DFT results

NiMg7O8 (Fm-3m, #225) / r2SCAN / ρ: 4.00 g/cm³ / formation energy with respect to competing phases: 6 meV atom⁻¹ / atomisation energy per atom: 5.21 eV atom⁻¹
Li3Cu4 (R3) / r2SCAN / ρ: 5.32 g/cm³ / formation energy with respect to competing phases: 41 meV atom⁻¹ / atomisation energy per atom: 2.90 eV atom⁻¹ / N(E_F): 0.28 per eV per atom
PtSnTe (P213) / r2SCAN+rVV10 / ρ: 10.60 g/cm³ / formation energy with respect to competing phases: 9 meV atom⁻¹ / atomisation energy per atom: 4.60 eV atom⁻¹
Lu3Ni6Si2 (Im-3m) / r2SCAN / ρ: 9.78 g/cm³ / formation energy with respect to competing phases: -17 meV atom⁻¹ / atomisation energy per atom: 5.25 eV atom⁻¹ / N(E_F): 0.27 per eV per atom
perovskite VGdO3 / r2SCAN / ρ: 7.40 g/cm³ / formation energy with respect to competing phases: -64 meV atom⁻¹ / atomisation energy per atom: 6.69 eV atom⁻¹ [expt.: density = 7.41 g/cm³ (perovskite, from unit-cell volume)]
Ni2Dy3B2N3 (I4/mmm, #139) / r2SCAN / ρ: 9.28 g/cm³ / formation energy with respect to competing phases: -4 meV atom⁻¹ / N(E_F): 0.26 per eV per atom
Na2CN2 (C2/m, #12) / r2SCAN+rVV10 / ρ: 2.27 g/cm³ / formation energy with respect to competing phases: -164 meV atom⁻¹ / atomisation energy per atom: 4.52 eV atom⁻¹
FeK2F6 (I4/mmm, #139) / r2SCAN+U / ρ: 3.04 g/cm³